Calculated properties

crystal  space group  system  functional  result
Sn2AgYS4  P2/m, #10  ε_[001] = -2%, uniaxial  DFT (LDA)  elastic strain energy 1.953 meV per atom; applied uniaxial stress (σ > 0 for tension) -1.413 GPa
SnPb2CaTe4  P2/m, #10  ε = +2.4% along [001], all other strain components zero  DFT (PBEsol)  elastic strain energy 4.237 meV per atom; applied uniaxial stress (σ > 0 for tension) 1.698 GPa
ZrSiO4  I41/amd  +4.5% biaxial strain in the (110) plane, other dimensions held  r2SCAN+D3(BJ)  elastic strain energy 68.22 meV per atom; mean in-plane stress σ∥ (positive = tensile) 20.34 GPa
alpha-cristobalite GeO2  P4_12_12, #92  ε_biax = +3% in the (110) plane, all other strains zero  DFT (LDA)  elastic strain energy 3.766 meV per atom; mean in-plane stress σ∥ (positive = tensile) 1.428 GPa